Within PBEsol, C at the Σ3 (111)[1-10] symmetric tilt grain boundary in fcc Cu (one solute atom per 0.66 nm²) (remark: the same calculation in r2SCAN missed its lab check) is found to have an energy change on moving the solute from an interstitial site in bulk Cu to the most stable segregation site of -0.04 eV. Within optB86b-vdW on r²SCAN geometries, Ta diffusion via vacancies in W2N (I41/amd) (on W's site, paired with a vacancy of W) (remark: not checked against measurements; may be off by 1 eV or more, as the host rearranges round the W vacancy; the host's order may not be its lowest) is found to have an Eb(solute–vacancy), with Eb > 0 for attraction of 0.73 eV. An O atom (neighbours In at 2.07 Å (which has 5 O), In at 2.10 Å (6 O), In at 2.10 Å (6 O)) in a-InGaZnO (In:Ga:Zn = 10:1:1) (defect-free, quenched sample 2, 1 eV broadening, energy scale calibrated to ZnO's measured peak) was studied in r²SCAN with a full core hole (remark: not checked against measurements; a learned potential made the glass), where its O K-edge σ_abs at peak 1 of 2 equals 0.97 Mb and its absolute height of the 2nd of 2 peaks in the oxygen K-edge absorption spectrum equals 0.93 Mb. a peroxide-type STH defect (q = +2) in a-InGaZnO (In/Ga/Zn = 5/1/6) (on atoms within a few Å of an O site at the top of the valence band, originally bonded to Zn at 1.96 Å, Zn at 1.98 Å, Zn at 2.00 Å, In at 2.15 Å) was studied in HISS (remark: a learned potential made the glass; not checked against measurements, and a related check on crystals missed; a single hole may be bound too weakly; one site in one model; includes a lasting rearrangement of the glass; a lower form of another sort isn't counted), where its U_eff equals -1.38 eV. Within r²SCAN + a Boltzmann size-effect model, B2 ScAl (Pm-3m) ((110) top surface, current in that plane and perpendicular to [001], single crystal with fully diffuse surfaces) (remark: not checked against measurements; its bulk resistivity comes from a calculation that missed its lab check) is found to have a thin-film resistivity at 295 K and 5 nm thickness of 33.3 uOhm cm, a thin-film resistivity at 295 K and 10 nm thickness of 24.2 uOhm cm and a thin-film resistivity at 295 K and 20 nm thickness of 19.2 uOhm cm. Within r2SCAN, Rh substituting for Al at the Σ3 (112)[1-10] symmetric tilt grain boundary in RhAl with the CsCl structure (most stable site, one antisite atom per 0.87 nm²) is found to have a d_min(Rh-Al) at the antisite atom of 2.34 Å, a d_min(Rh-Rh) from the antisite atom of 2.63 Å, a net Bader charge of the antisite Rh of -0.94 e and a V_Voronoi of the Rh antisite atom of 14.3 Å³. Within r²SCAN+rVV10, polar orthorhombic (Pca21) HfO2 with Pb on 3.12% of the cation sites and compensating vacancies on 1.56% of the O sites (stress-free, one quasi-random Hf31PbO63 cell) is found to have a mean BEC of Pb of 3.38 e, a mean BEC of Hf of 5.21 e and a mean BEC of O of -2.62 e. Ca-substituted wurtzite ZnO (8.33% cation-site substitution) ((0001) film at +2% biaxial strain, one quasi-random Zn44Ca4O48 cell) was studied in r2SCAN (remark: the same calculation in HSE06 missed its lab check), where its calculated band gap (counting any defect levels) equals 1.51 eV. the reaction SiHOC(CF3)(CHC(CF3)(O))* → hfac* + SiH* on Rh(111) (hfac: hexafluoroacetylacetonate) was studied in optB88-vdW//rev-vdW-DF2 (remark: not checked against measurements), where its energy of reaction with all species adsorbed separately equals 0.29 eV. The reaction N-H* + SiH2Cl2 → N-SiH2Cl* + HCl (first ligand exchange) on AlN(10-10), with one NH2 on each top Al and one H on each top N (0.93 nm² cell) was studied in transition-state theory on HSE06-D3(BJ)//r²SCAN+rVV10 (remark: r2SCAN+rVV10 missed its lab check on barriers; a barrierless path may exist; a higher saddle may lie on the way; the saddle may be that of another motion), where its log10 of the rate in s⁻¹ per unoccupied site for gas-phase reactant at 1 Torr crossing the barrier at 200 °C equals -1.8, its log10 of the rate in s⁻¹ per unoccupied site for gas-phase reactant at 1 Torr crossing the barrier at 300 °C equals -1.4, its log10 of the rate in s⁻¹ per unoccupied site for gas-phase reactant at 1 Torr crossing the barrier at 400 °C equals -1.0, its log₁₀ of the first-order rate constant for reaction from the adsorbed state, in s⁻¹, at 100 °C equals -5.1, its log₁₀ of the first-order rate constant for reaction from the adsorbed state, in s⁻¹, at 200 °C equals -1.1 and its log₁₀ of the first-order rate constant for reaction from the adsorbed state, in s⁻¹, at 300 °C equals 1.5. Within ωB97M-V/SMD//B3LYP-D4 with 12 explicit outer waters, [Mn(H2O)6]²⁺ + Cl⁻ = [MnCl(H2O)5]⁺ + H2O in aqueous solution (remark: this method missed its lab check; the method's mean absolute error on like measurements is 1.8 log units) is found to have a log₁₀ K_bind (25 °C) of -0.6 and a ΔG° of reaction at 25 °C of 3.5 kJ mol⁻¹. A Cl atom (in Cl3H2MoN; bonded to Mo; accepting 2 H bonds from O) of the adsorbed product of the step O-MoCl4* + NH3 → O-MoCl3(NH2)* + HCl (earlier: MoCl5 binds at O-H and loses Cl as HCl) on α-cristobalite SiO2 (101) with silanol number αOH = 4.9 nm⁻² (single silanols) (coverage 0.61 per nm²) was studied in HSE06 ΔSCF on r²SCAN+rVV10 geometries (remark: its lab check passed, but had no case like this; the product may have lower forms), where its Cl 2p3/2 core-electron binding energy (CEBE) from the adsorbate-free substrate's vacuum level on a scale anchored to one measured line equals 204.60 eV. An In atom (bonded to 5 O; 3.07 Å from the defect) at interstitial H (charge +1; as a hydroxyl; nearest metals In at 2.4 Å, In at 2.6 Å, Ga at 2.7 Å, In at 3.1 Å and In at 3.3 Å) in a-InGaZnO (In:Ga:Zn = 2:2:1) was studied in r2SCAN (remark: such values missed their lab check, which had only other elements; a learned potential made the glass; includes a lasting rearrangement of the glass), where its nuclear quadrupole interaction constant C_Q(¹¹⁵In) equals -183 MHz and its asymmetry parameter η of the electric field gradient tensor equals 0.61. Within ωB97X-D3(BJ), gaseous Al(N(SiH3)2)(CH3)2 is found to have a μ of 1.39 D. Within B2GP-PLYP-D3(BJ)//ωB97X-D3(BJ), gaseous AgI (name: silver monoiodide) (remark: includes a large, rough spin-orbit shift) is found to have an ionisation energy (vertical) of 8.63 eV. Within r²SCAN-D4//ωB97X-D3(BJ), the gas-phase dissociative electron attachment e⁻ + Ta(iPr)F4 → TaF4 + iPr⁻ (remark: not checked against measurements) is found to have a thermochemical threshold at 0 K of 2.99 eV.